First-principles data

At the PBEsol level, the titanium gallium carbide TiGa₄C₄ [No. 164] shows a formation energy per atom of 0.24 eV atom⁻¹.
According to r2SCAN+D4, Nb2Te [C2/m] has a crystal density of 8.40 g/cm^3, an E_hull (compound itself excluded from the hull) of 44 meV atom⁻¹ and a total DOS at the Fermi energy of 0.44 per eV per atom.
At the r2SCAN level, AsCl₄Cs₁₀NS₈ (1 1 0) [No. 44] shows an ionization energy of 3.91 eV.
According to r2SCAN, the nickel gold germanide Ni₄₇AuGe₁₆ [No. 139] has a net magnetization of 0.00 μB per atom.
At the r2SCAN+rVV10 level, K2Pd3S4 [Fddd] shows a formation energy per atom of -0.83 eV atom⁻¹.
According to r2SCAN, the (0 0 1) surface of yttrium nickel germanide YNi₂Ge₃ [No. 139] (nonmagnetic calculation) has a work function Φ of 5.16 eV.
According to r2SCAN, As₄Cu₁₂S₁₃ tennantite (1 1 0) has an adsorption energy of the undissociated NH₃ molecule with the r²SCAN meta-GGA of -0.94 eV.
At the r2SCAN level, As₂CaO₆ [No. 162] shows a crystal density of 4.59 g/cm^3, an E_hull (compound itself excluded from the hull) of -73 meV atom⁻¹ and an E_coh of 4.70 eV atom⁻¹.
At the r2SCAN level, the (1 0 2) surface of gallium aluminum phosphide Ga₃AlP₄ [No. 121] shows an ionization energy of 5.67 eV.
At the r2SCAN level, Zr₂Ti₂Co₂In₅ intermetallic [No. 10] shows a net magnetization of 0.00 μB per atom.
According to r2SCAN+U, IMnO₂Sr [No. 63] has an average volume per atom of 21.6 Å³ per atom.
At the HSE06 level, the barium niobium vanadium oxide Ba₂NbVO₆ [No. 139] shows an average volume per atom of 13.2 Å³ per atom.